Computed values

DFT (PBEsol) gives AsO8VY2 [No. 119] a bulk modulus B_0 of 137 GPa. GAM gives BaPbTiSnO6 [Pmmm] a bulk modulus B_0 of 144 GPa. DFT (PBEsol) predicts that BeCr4Ru8Sn3 [No. 221] (remark: not the ground state) has a bulk modulus B_0 of 240 GPa. SevenNet-l3i5 (machine-learned potential) gives ordered Hg0.5Zn0.5S [No. 26] a bulk modulus B_0 of 56 GPa. DFT (PBEsol) predicts that CrN5Ti4 [No. 166] has a bulk modulus B_0 of 296 GPa. EAM (force field) predicts that Ti5CuNi2 [I4/mmm] has a bulk modulus B_0 of 116 GPa. MACE-MPA-0+D3(BJ) (machine-learned potential) predicts that CsRbCaH4 [Cmcm] has a bulk modulus B_0 of 24 GPa. PET-OMat-S+D3(BJ) (machine-learned potential) predicts that Cu2S3Si [No. 44] has a bulk modulus B_0 of 92 GPa. r2SCAN meta-GGA gives MnCo4Te6 [R-3] (remark: not the ground state; doubtful) a bulk modulus B_0 of 75 GPa. PET-OMAD-S (machine-learned potential) gives As2GeSr2 [No. 14] a bulk modulus B_0 of 40 GPa. PET-OMat-S (machine-learned potential) gives inverse Heusler CoFe2Ge a bulk modulus B_0 of 199 GPa. SevenNet-l3i5 (machine-learned potential) predicts that Ag2GaLa3NiSn2 [No. 38] has a bulk modulus B_0 of 53 GPa.